Computed values

Formula & Case & Functional & Remark & E$_B$(Ti 2p3/2) − E$_B$(substrate Ti 2p3/2) [eV] \\
\hline
clean TiN(100) & surface Ti atom (bonded to 5 N, and to O of the adsorbate; 0.1 Å below the adsorbate-free surface's top heavy atom) beside intact adsorbed SiMe3(OMe), surface coverage 0.86 nm⁻² & PBEsol ΔSCF on r²SCAN+rVV10 geometries & its lab check passed, but had no case like this & 0.16 \\